Simulation summary

When a-Hf₀.₈₉Sr₀.₁₁O₁.₈₉ is calculated with r2SCAN+rVV10 (remark: a learned potential made the glass), the density is 8.701 g/cm³, the Young's modulus is 134 GPa, the mean coordination of the cations is 6.34, the mean bond length is 2.167 Å and the formation energy is -3.70 eV/atom.